hexagonal Ir5La (space group P6/mmm), (0001) slab, top layer LaIr2, then 3 Ir and, on the other side, top layer 3 Ir, then LaIr2 / r2SCAN / mean surface energy 2.49 J/m² / mean tensile surface stress averaged over directions 2.7 N/m
Sn2La2O7 pyrochlore, (331) slab, top layer O, then O and La3SnO4 and, on the other side, top layer 2 O, then O / r2SCAN / mean surface energy 1.42 J/m² / mean tensile surface stress averaged over directions 1.2 N/m
orthorhombic Hg3Te2Se (space group Imm2), (011) slab, top layer half a plane of Hg, then Te and, on the other side, top layer half a plane of Hg, then Se / r²SCAN+rVV10 / mean surface energy 0.43 J/m² / mean tensile surface stress averaged over directions 0.0 N/m
hexagonal CdPtCe (space group P-62m), (0001) slab, top layer Pt2Cd3, then Ce3Pt and, on the other side, top layer Ce3Pt, then Pt2Cd3 / r2SCAN / mean surface energy 1.17 J/m² / mean tensile surface stress averaged over directions 0.5 N/m